With r2SCAN+D3(BJ), we obtain for Li2AgAuTiS4 (I222) a hole effective mass mh* harmonically averaged over directions of 0.699 m₀ and a maximum phonon frequency at Γ (simulation cell) of 418.2 1/cm.

With r2SCAN+D4, we obtain for Rb2AgSb (Cmcm) (remark: doubtful) a hole effective mass mh* harmonically averaged over directions of 2.315 m₀.

With r²SCAN, we obtain for CaGeTe2 (P4/mmm) a hole effective mass mh* harmonically averaged over directions of 0.086 m₀.

With r2SCAN+D4, we obtain for BaCaIn2Al2Te8 (P422) a hole effective mass mh* harmonically averaged over directions of 0.612 m₀, a maximum phonon frequency at Γ (simulation cell) of 324.1 1/cm and a mixing energy relative to BaInAlTe4 and CaInAlTe4 in the P4/nbm structure of 3.091 meV/atom.

With GGA-PBEsol, we obtain for Mg2HfS3O (Cm) a hole effective mass mh* harmonically averaged over directions of 0.602 m₀, an isotropic shear modulus μ (Hill approximation) of 21.17 GPa, a Young's modulus (Voigt–Reuss–Hill average) of 50.65 GPa, a Poisson's ratio (Voigt–Reuss–Hill average) of 0.196 and a polycrystalline longitudinal sound velocity of 3.787 km/s.

With MVS, we obtain for CdZn4Se3Te2 (Imm2) (remark: doubtful) a hole effective mass mh* harmonically averaged over directions of 0.379 m₀.

With GGA-PBEsol, we obtain for AgGeP (R3m) a hole effective mass mh* harmonically averaged over directions of 0.266 m₀, an isotropic shear modulus μ (Hill approximation) of 26.74 GPa, a Young's modulus (Voigt–Reuss–Hill average) of 70.63 GPa, an elastic stiffness constant C11 of 107.7 GPa and an elastic stiffness constant C12 of 24.04 GPa.

With GGA-PBEsol, we obtain for Ca4PAsBr2 (P2/m) a hole effective mass mh* harmonically averaged over directions of 0.610 m₀, an isotropic shear modulus μ (Hill approximation) of 22.35 GPa, a Young's modulus (Voigt–Reuss–Hill average) of 55.68 GPa, a Poisson's ratio (Voigt–Reuss–Hill average) of 0.246 and a polycrystalline longitudinal sound velocity of 4.477 km/s.